Simulation summary

r²SCAN+rVV10 predicts that germanium (100)-(2×1) with a single chlorine on each dimer atom, after 4.7 Cl per nm² are replaced by fluorine (1.28 nm² supercell) has an average Bader charge on added F atoms coordinated to 1 Ge of -0.69 e and a mean length of the F-Ge bonds formed by added F with Ge coordination number 1 of 1.735 Å.